Computed values

Bi2NiO6Ru [#123] | DFT-PBEsol (remark: doubtful) | atomic volume: 11.6 Å3/atom
Ba<sub>2</sub>Pd<sub>3</sub>SiZn<sub>4</sub> [#21] | PET-OMat-S (machine-learned potential) | atomic volume: 21.6 Å3/atom
Zr<sub>8</sub>Ir<sub>5</sub>RhPd<sub>2</sub> intermetallic [#8] | PET-OMat-S (machine-learned potential) | atomic volume: 18.7 Å3/atom
Nb<sub>4</sub>Ru<sub>5</sub>Ag intermetallic [#12] | r²SCAN+rVV10 | atomic volume: 15.6 Å3/atom
Ni<sub>3</sub>HgAlGa intermetallic [#47], -1% isotropic strain within the (001) plane | MACE-MPA-0 (machine-learned potential) | atomic volume: 13.4 Å3/atom
RhAlCu2 [Pmm2], -2% biaxial strain in the (001) plane | DFT-PBEsol | atomic volume: 12.4 Å3/atom
kesterite-type copper zinc germanium sulfide | DFT (LDA) | atomic volume: 17.7 Å3/atom
RuCuAl<sub>4</sub> intermetallic [#12] | r²SCAN+rVV10 | atomic volume: 13.8 Å3/atom
hafnium tungsten titanium carbide HfWTi<sub>3</sub>C<sub>5</sub> [#160], at a pressure of 4 GPa | DFT (r2SCAN) | atomic volume: 10.5 Å3/atom
CsCaI<sub>3</sub> (cesium calcium iodide) [#63] | DFT-PBEsol | atomic volume: 42.4 Å3/atom
NaCd2InSe4 [I-42m] | DFT-PBEsol | atomic volume: 29.2 Å3/atom
CuInSn [F-43m] | DFT (r2SCAN) | atomic volume: 21.4 Å3/atom